Computed values

[r²SCAN] Hf0.5Zr0.5O2 in the antipolar Pbca structure with a cation-site Ce doping level of 6.25%, stress-free, one quasi-random Hf15Zr15Ce2O64 cell (remark: not checked against measurements): energy relative to the polar o-phase (Pca2_1) = -8.8 meV per formula unit
[ωB97M-V//ωB97X-D3(BJ)] In(SiCl3)Cl2⁻(g) → InCl2(g) + SiCl3⁻(g) (remark: not checked against measurements): dissociation energy D_0 = 1.95 eV
[B3LYP-D4/C-PCM with no outer waters] water-solvated [MnO3(OH)] complex, tetrahedral, singlet: bond distance d(O–H) for the H with the most positive atomic charge = 0.980 angstrom, vibrational zero-point energy = 61.6 kJ/mol, CN_Mn = 4
[TASK] interstitial carbon near the interfaces of SiO2 on the polar basal faces of 4H-SiC, 6.1 Å into the 4H-SiC from interface 2, the C face, (000-1), of 4H-SiC against SiO2, bonded to 1 C + 2 Si at charge +2, bonded to 4 Si at charge -2 (remark: one site in one model; a lower state of another sort isn't counted; the same calculation in HSE06 missed its lab check): position of the +2/+1 charge transition level relative to the valence-band maximum of 4H-SiC = 0.66 eV
[GGA-PBEsol] wz-GaN:Sc (41.7 at.% of cations) with Sc in unbroken [0001] columns, stress-free, Ga28Sc20N48 cell: lattice constant a = 3.334 angstrom, lattice constant c = 5.163 angstrom
[DD-r2SCAN] diamond (C), substitutional F atom, net spin 2 μB at charge -1 and 1 μB at charge -2 (remark: such values missed their lab check): reorganization energy in charge state -1, from the optimized geometry of charge state -2 = 0.12 eV, S_HR in charge state -1, from the geometry of charge state -2 = 2.5, ħω_eff, charge state q = -1, along the -1/-2 configuration coordinate = 49 meV, reorganization energy in charge state -2, from the optimized geometry of charge state -1 = 0.14 eV, S_HR in charge state -2, from the geometry of charge state -1 = 2.6, ħω_eff, charge state q = -2, along the -1/-2 configuration coordinate = 55 meV
[CCSD(T)//ωB97X-D3(BJ)] the gas-phase dissociative ionization e⁻ + SiF2Cl2 → SiFCl2 + F⁺ + 2 e⁻ (remark: not checked against measurements): 0 K thermochemical limit for the reaction = 24.16 eV
[GGA-PBEsol] ZrO2, tetragonal, S.G. P42/nmc, cation sites 12.5% Al and 6.25% W, stress-free, one quasi-random Zr26Al4W2O64 cell (remark: the same calculation in r2SCAN+rVV10 missed its lab check; the tetragonal cell is distorted, and is tetragonal only on average): direction-averaged clamped-strain static permittivity = 33.1, smallest principal component of the clamped static dielectric tensor = 20.6, intermediate principal static κ at fixed strain = 31.6, largest eigenvalue of the static dielectric tensor at fixed strain = 47.1
[LDA] polar orthorhombic (Pca21) Hf0.5Zr0.5O2 with Ti on 6.25% of the cation sites, (111) film at -1% biaxial strain, one quasi-random Hf15Zr15Ti2O64 cell, uniform polarization reversal through the tetragonal structure (remark: the same calculation in r2SCAN+rVV10 missed its lab check; real films switch at far lower fields): forward intrinsic coercive field (maximum-slope estimate from the switching path) = 13.7 MV/cm, backward-switching intrinsic E_c, from the steepest gradient of the energy–polarization path = 13.2 MV/cm
[r2SCAN-D4//ωB97X-D3(BJ)] gas-phase dissociative ionization e⁻ + TeH(SiMe3) → Te(SiMe3) + H⁺ + 2 e⁻ (remark: not checked against measurements): 0 K thermochemical limit for the reaction = 16.30 eV
[r2SCAN + Landauer transport] interface between fcc Rh(111) and FeB-type TiSi(010), listed from the bottom up, matched at 15:3 surface cells, strained by up to 1.9%, each crystal's close-packed rows turned from the last one's by 8° (remark: this method missed its lab check on sharp joins of pure metals; an idealized interface; it has moments that may be an artifact; a lower structure may exist): Sharvin-corrected specific resistance = 4.45 fΩ m², mean probability of electron backscattering into the lower Rh for incidence from that side = 93.1 %, average electron reflection probability on incidence from the upper TiSi = 41.1 %, Landauer conductance per unit area = 0.1508 ×10¹⁵ S/m²
[r2SCAN+rVV10//rev-vdW-DF2] reaction Sc(Me-amd)Cp2* + H* → ScCp2* + HMe-amd* on Al/Sc-terminated Al3Sc(111), HMe-amd: N,N'-dimethylacetamidine, Me-amd: N,N'-dimethylacetamidinate (remark: the same calculation in rev-vdW-DF2 missed its lab check; only an estimate, as no saddle converged): activation energy relative to the separately adsorbed reactants = 2.68 eV
[r2SCAN+rVV10] fluorinated w-ZnO(10-10) (11.9 F/nm²), top Zn atom (originally bonded to 4 F and 1 O) carrying 2 N2H4, 1.34 nm² cell (remark: a state may be metastable; the surface is metastable, as it has a lower form): Bader charge q of the zinc atom = 1.41 e, sum of the Bader charges of the ligands = 0.34 e, distance the Zn atom is displaced outwards = 0.63 angstrom, shortest bond distance from the Zn atom to the surface = 1.95 angstrom, residual coordination number of the Zn atom to the surface = 3
[PBEsol on HSE06 geometries] zinc-blende GaAs, H interstitial, charge 0, spin 1/2, about C3v symmetry, nucleus: As with 4 Ga at 2.43 to 2.46 Å, 3.63 Å from the atom with the most spin, mean of 3 alike (remark: this charge is never the stable one): C_Q(⁷⁵As) = -11.1 MHz, Voronoi atomic spin population ρ = 0.013 electrons
[r²SCAN] cation-deficient wurtzite AlN with 2.08% of cation sites vacant to compensate Hf on 6.25% of cation sites, (0001) film at 0% biaxial strain, one quasi-random Al44Hf3N48 cell (remark: not checked against measurements): v_L along c at constant D = 9.62 km s⁻¹
[PBEsol on r2SCAN+rVV10 geometries] Ti-site co-doped Ruddlesden-Popper Sr4Ti3O10 (1 Al + 1 Nb per 2-formula-unit cell), lowest arrangement found, stress-free, space group Cmmm, the ideal Ruddlesden-Popper cell's axes a ≤ b (remark: not checked against measurements): ⟨Z*_aa⟩ of Al = 4.06 e, ⟨Z*_bb⟩ of Al = 4.06 e, mean aluminum Born dynamical charge along c = 3.95 e, ⟨Z*_aa⟩ of Nb = 6.24 e, ⟨Z*_bb⟩ of Nb = 6.24 e, mean niobium Born dynamical charge along c = 7.56 e